Computed values

Calculations on a (001) surface slab of FeSi (approx. thickness 9 Å, Ni instead of the outermost Fe) with r²SCAN+rVV10 (remark: doubtful: the gap is so narrow that the bands may be crossed or inverted) yield a calculated E_gap of 0.1 eV.

Calculations on Be₂SeTe in P4̄m2 with DFT (PBEsol) yield a calculated E_gap of 1.7 eV.

With DFT (PBE), we obtain for a wurtzite SZn(101̄0) slab in P6₃mc (13.1 Å slab) a calculated E_gap of 2.3 eV. Measurements on bulk SZn (2H, P63mc) find a band gap of 3.91 eV (2 K, gap at Gamma).

Calculations on a (100) surface slab of Al₅As₂P₃ (roughly 8 Å in thickness, a {110} face of the cubic parent, outermost arsenic substituted with nitrogen) with HSE06 hybrid DFT yield a calculated E_gap of 2.0 eV.

With HSE06 hybrid DFT, we obtain for a sheet of TiSnSeS3 (remark: doubtful: the step to a band edge, which was taken from another method's bands, may not hold here) a calculated E_gap of 0.0 eV.

Calculations on a 2D slab of Se₂W with HSEsol yield a calculated E_gap of 2.2 eV.

With r2SCAN meta-GGA, we obtain for a HgMgSe₂(112̄0) slab in R3m (6.4 Å slab) a calculated E_gap of 1.8 eV.

Calculations on a 2D slab of AlB₃N₄ with DFT-LDA yield a calculated E_gap of 4.2 eV.